First-principles data

At the rev-vdW-DF2//r²SCAN+rVV10 level, AlMe3 adsorbed on bare Si(111), with adatoms and rest atoms (2×2) (coverage 0.65 per nm², reacted: split into AlC2H6 (on Si) and CH3 (on Si), 1 Al-C bond opened) (remark: the same calculation in r2SCAN+rVV10 missed its lab check; counts from the monomer, though the vapour can be largely dimers; other products may be lower) shows a reactive adsorption energy from the gas (negative if exothermic) of -2.28 eV.
According to ωB97M-V//r²SCAN+rVV10, Sn(iPr)(NMe2)3 adsorbed on α-cristobalite SiO2(101) with 4.9 single silanols per nm² (coverage 0.61 per nm², reacted: SnC9H27N3 (with H2 from the surface, on O)) (remark: the same calculation in r2SCAN+rVV10 missed its lab check; other products may be lower) has a reactive adsorption energy from the gas (negative if exothermic) of -1.94 eV.